Cu3Mn2 (#139) by PBEsol (remark: not the ground state) => volume per atom 12.3 Å^3/atom
Cu3NS4 (I-42m) by r2SCAN => formation energy per atom 0.16 eV atom⁻¹
Kr (#225), under 4 GPa pressure by HSE06+D3 => onset energy of strong light absorption (abs. coeff. 10/μm) 9.755 eV, optical reflectivity at a wavelength of 589 nm 4.622 %, n at 589 nm 1.548, k (589 nm) 0.000, n at 193 nm 1.654, k (193 nm) 0.000; vs expt.: Kr (solid, Fm-3m) at ambient pressure: refractive index 1.367 (at 589 nm, 67 K)
Bi2FeCoO8 (#65), under 1.5 GPa pressure by PBEsol => net magnetic moment μ 0.31 μB/atom
ordered Hf0.5Ti0.5N (#59), using the HfZrN2 cell parameters by r2SCAN => average distance from each atom to its closest neighbor 2.227 Å, ⟨d⟩ from the Ti site to its 6 NNs 2.285 Å
ordered Hg0.6Zn0.4Se0.4Te0.6 (#44) by HSE06 => computed Eg (direct) 0.339 eV
Al2PtIrMg4 (#187), under 6 GPa pressure by r2SCAN => lattice parameter a 4.266 Å, unit-cell parameter c 8.424 Å, volumetric mass density 6.735 g/cm^3, average distance from each atom to its closest neighbor 2.619 Å, shortest Al–X distance (X in the first shell) 2.463 Å, longest Al bond length in the first coordination shell 2.463 Å
ordered Cs0.5Rb0.5LaO2 (#187) by MACE-MPA-0 (machine-learned potential) => bulk elastic modulus 62 GPa
CuCr3 (#65) by HSE06 => formation energy per atom 1.00 eV atom⁻¹
NaCl-type CoN by PBEsol+DMFT => maximum dynamically screened moment of a d shell in the paramagnetic state 0.317 Bohr magnetons, largest instantaneous d-shell magnetic moment 1.391 Bohr magnetons, ratio of the quasiparticle effective mass to the band mass 1.466
Pt3NiTe4 (#69) by LDA => electronic density of states near the Fermi level (within about 0.2 eV) 0.193 states/eV per atom
Al2Ru (#63) by PBEsol+DMFT => maximum dynamically screened moment of a d shell in the paramagnetic state 0.092 Bohr magnetons, largest instantaneous d-shell magnetic moment 1.386 Bohr magnetons, ratio of the quasiparticle effective mass to the band mass 1.121
ordered YFe4Si0.5Ge0.5 (#71) by PET-OMat-S (machine-learned potential) => wavenumber of the lowest-lying optical phonon at the Brillouin zone centre (negative if imaginary) 109.2 cm⁻¹
ordered In0.5Al0.5Sb (#156) by HSE06 => computed Eg (direct) 1.085 eV, harmonic mean of the directional hole effective masses 0.153 m_0
Pt6MnMg5 (#71) by r2SCAN (remark: not the ground state) => bulk elastic modulus 143 GPa
AgYSSe (#4), under 2 GPa pressure by HSE06 => computed Eg (direct) 1.936 eV